Computed values

We ran r2SCAN+rVV10 on the reaction Zr(PMe3)* + 4 F* → ZrF4(PMe3)(g) at the added Zr atom (originally bonded to 6 F) on (100) surface of β-ZrF₄ with one ZrF₄ unit added (in-plane supercell area: 1.54 nm2) (remark: not checked against measurements; a state may be metastable) and found that its desorption energy of the etch product is 2.62 eV.
We ran r²SCAN on vacancy-assisted Co migration in columbium carbide (NbC) (Fm-3m, No. 225) (C sublattice, paired with V_C, rich limits at the elemental references or the onset of spontaneous vacancy formation, other compounds not considered) (remark: this method missed its lab check; diffusion in real samples may be far faster) and found that its activation energy of diffusion with equilibrium vacancies (Nb-rich) is 2.34 eV and its activation energy of diffusion with equilibrium vacancies (C-rich) is 2.41 eV.
We ran RPBE//r2SCAN+rVV10 on the reaction H2 → H* + H* (dissociative adsorption) on uncovered Ru(0001) surface (1.01 nm² simulation cell) (remark: r2SCAN+rVV10 missed its lab check on barriers) and found that its activation barrier (from the adsorbed state) is 0.03 eV, its transition-state energy (relative to the separated reactants) is -0.24 eV and its reverse barrier is 0.63 eV.
When Ni(CH2CHCH2)Cp + AlH₃ → NiHCp + AlH₂(CH₂CHCH₂) (ligand exchange, gas phase) is calculated with r2SCAN-D4//ωB97X-D3(BJ) (remark: not checked against measurements; part of the path wasn't followed, so the barrier may be higher), the transition-state enthalpy at 298 K (relative to the separated reactants, triplet path, step 1 of 2) is -31.0 kJ/mol.
We ran r2SCAN+rVV10 on the band of the antisymmetric Si-N stretch of N bonded to Hf and two Si (one mode per cell) at the reacting site after the step N-H* + Hf(OMe)4 → N-Hf(OMe)3* + MeOH on NH₂/NH-terminated β-Si₃N₄(0001) (6.0 NH₂ nm⁻², 6.0 NH nm⁻²) (slab model with a cell area of 1.5 nm²) (remark: not checked against measurements; the product may have lower forms) and found that its infrared intensity (per cell, field normal to the surface) is 52 km/mol.
We ran r2SCAN on HSE06 geometries on Fe_Ti in rutile (titanium(IV) oxide) (charge +1, spin 3/2, about C2v symmetry, nucleus: O with 1 Fe at 1.85 Å and 2 Ti at 1.98 to 2.07 Å, 1.85 Å from the atom with the most spin, mean of 4 alike) (remark: this charge is never the stable one; the ground state is unsure; in a test radical the isotropic part was over 25% off the all-electron value) and found that its isotropic ¹⁷O hyperfine coupling a is -5.70 MHz and its axial ¹⁷O hyperfine coupling b (A∥ = a + 2b) is 4.90 MHz.
When SiCl4 adsorbed on amorphous SiO₂ dried to 1.4 free OH per nm², with strained Si atoms exposed (1.45 nm² periodic slab model) is calculated with ωB97M-V//r2SCAN+rVV10 (remark: not checked against measurements; one patch of a glass that a learned potential made; the slab has a lower form), the molecular adsorption energy (negative if bound) is -0.62 eV.
We ran r2SCAN+rVV10 on O-deficient, Sr-doped monoclinic HfO₂ (P21/c), 3.12% of cation sites holding Sr and 1.56% of O sites empty for charge neutrality (in-plane lattice fixed to the polar phase's (111) plane at -2% biaxial strain, most stable orientation of this phase, one Hf₃₁SrO₆₃ special quasirandom structure) (remark: the monoclinic phase is strongly distorted) and found that its volume per cation site is 34.27 Å³ and its mean in-plane stress (positive if tensile) is -3.3 GPa.
When the gas-phase addition RuOF4 + H2O → Ru(OH)2F4 is calculated with ωB97X-D3(BJ), the Hirshfeld charge on the Ru in the first reactant is 1.00 e, the H-O distance (reacting bond in the second reactant) is 0.96 Å and the H-O Mayer bond order (reacting bond in the second reactant) is 1.00.
When an O atom (bonded to 3 In; 3.29 Å from the defect) at an O vacancy (charge 0; the missing O was bonded to 1 In, 1 Ga and 2 Zn; nearest metals Ga at 1.6 Å, In at 1.7 Å, Zn at 2.4 Å, Zn at 2.5 Å and Zn at 3.5 Å) in amorphous In-Ga-Zn oxide (In:Ga:Zn = 4:1:1) is calculated with HSE06 on r2SCAN geometries (remark: such values missed their lab check; a learned potential made the glass), the quadrupole coupling C_Q of ¹⁷O is 5.84 MHz.
When polar o-Hf₀.₅Zr₀.₅O₂ with 12.5% of the cations replaced by Ga and 3.12% of the O sites left vacant as compensation ((001) layer strained biaxially by +2%, random alloy modelled by a single Hf₁₄Zr₁₄Ga₄O₆₂ SQS, no domain walls, long axis as 1 and polarization direction as 3, fluorite taken as the nonpolar reference) is calculated with r2SCAN+rVV10 (remark: not checked against measurements; the polar phase is strongly distorted), the piezoelectric constant e33 is -1.87 C/m², the piezoelectric constant e31 is -2.46 C/m², the piezoelectric constant e32 is -1.80 C/m², the piezoelectric constant e15 is -0.29 C/m² and the piezoelectric constant e24 is 0.30 C/m².
When gaseous CrOCl3 (name: trichlorooxochromium) is calculated with ωB97M-V without VV10//ωB97X-D3(BJ), the dipole moment is 0.67 D.
When CdI2-type vanadium(II) iodide is calculated with r2SCAN+rVV10//rev-vdW-DF2 (remark: not checked against measurements; open d shells are described poorly without a U), the energy of formation (from solid V and I₂ gas) is -1.13 eV per atom.
When Moᵢ diffusion in diamond cubic elemental silicon (Fd-3m, No. 227) (path: the lowest for long-range travel, charge 0) is calculated with HSE06 (remark: a change of spin could lower the barrier; the same calculation in r2SCAN missed its lab check), the lowest principal value of the saddle's elastic dipole less the ground state's orientation average (positive if it expands the crystal) is 6.0 eV, the middle principal value of the saddle's elastic dipole less the ground state's orientation average (positive if it expands the crystal) is 9.2 eV and the highest principal value of the saddle's elastic dipole less the ground state's orientation average (positive if it expands the crystal) is 12.4 eV.
When the initial uptake of tetrakis(ethylmethylamido)hafnium with no inhibitor on pristine Cu(111) compared to a-SiO₂ with a surface OH density of 4.1 per nm² (precursor pressure at the surface 10 Pa) is calculated with transition-state theory on rev-vdW-DF2//r2SCAN+rVV10 (no better than guessing on published processes) (remark: this method missed its lab check on sticking probabilities; first steps on ideal surfaces, not a film's selectivity; one patch of a glass that a learned potential made; the slab has a lower form; this approach missed its lab check on selectivity; uptake on Cu(111) may be too high; uptake on SiO2 may be too high), the log10 of the uptake rate on Cu(111) over that on SiO2 (150 °C) is 0.0, the log10 of the uptake rate on Cu(111) over that on SiO2 (250 °C) is -0.4 and the log10 of the uptake rate on Cu(111) over that on SiO2 (350 °C) is -1.5.
When the gas-phase dissociative electron attachment e⁻ + SiOFBr → SiOBr + F⁻ is calculated with PBE0-D3(BJ)//ωB97X-D3(BJ) (remark: not checked against measurements), the thermochemical threshold energy at 0 K is 2.62 eV.
We ran LAK on In3 Pd2 (P-3m1, No. 164) (cell and coordinates from the r²SCAN meta-GGA) and found that its product ρλ of resistivity and mean free path (constant mean free path, along a) is 13.4 ×10⁻¹⁶ Ω m², its product ρλ of resistivity and mean free path (constant mean free path, along c) is 19.8 ×10⁻¹⁶ Ω m² and its product ρλ of resistivity and mean free path (constant mean free path, from the conductivity's mean over directions) is 15.0 ×10⁻¹⁶ Ω m².
We ran DD-RSH-CAM on Cu_Li in trigonal lithium metaniobate (remark: a charge may not be stable; this method missed its lab check on levels) and found that its emission width at 300 K (electron capture at charge +2) is 0.79 eV.
When an O atom (neighbours Zn at 1.98 Å (which has 4 O), In at 2.12 Å (4 O), In at 2.12 Å (6 O), In at 2.35 Å (5 O); 3.92 Å from the defect) at interstitial H (charge -1; as H on metal; nearest metals In at 1.8 Å, In at 1.9 Å, Zn at 2.2 Å, Zn at 2.9 Å and Zn at 3.2 Å) in amorphous 1:1:2 indium-gallium-zinc oxide is calculated with r2SCAN ΔSCF (remark: not checked against measurements; a learned potential made the glass; usually not the lowest form at this charge; includes a lasting rearrangement of the glass; without the cell's charged background, about 0.2 eV higher per unit of positive charge), the core-level O 1s binding-energy shift (relative to its element's mean in the defect-free film) is -0.16 eV.
We ran r²SCAN on the coincidence interface of Al3Sc(111) with N-terminated WC-type TaN(0001) (near-coincidence 1:4 cell, rotated through 0°, TaN layer under -1.6% and -1.6% in-plane strain) (remark: this method missed its lab check; an idealized interface; its electronic or magnetic state is unsure; the parted face is only metastable) and found that its work of adhesion is 5.52 J/m².
We ran CCSD(T)//ωB97X-D3(BJ) on the gas-phase dissociative electron attachment e⁻ + SiCl(NH2)2 → SiCl(NH2)⁻ + NH2 (remark: not checked against measurements) and found that its thermochemical threshold energy at 0 K is 2.31 eV.
We ran CCSD(T)//ωB97X-D3(BJ) on dissociative ionization of gaseous InH(NH₂)₂ by electron impact to give InH(NH₂) + NH₂⁺ + 2 e⁻ (remark: not checked against measurements) and found that its thermochemical threshold energy at 0 K is 14.33 eV.
We ran r2SCAN+rVV10 on wurtzite-structure AlN with 8.33% of its cation sites occupied by Lu ((0001) film, +1% biaxial strain, one Al₄₄Lu₄N₄₈ SQS) (remark: not checked against measurements) and found that its longitudinal sound speed along c at open circuit is 9.25 km/s.
When gaseous SiBr(NMe2)⁻ (doublet, anion of: bromo(dimethylamido)silicon) is calculated with ωB97X-D3(BJ), the Si-Br distance is 2.507 Å, the Si-N distance is 1.782 Å and the Br-Si-N angle is 97 degrees.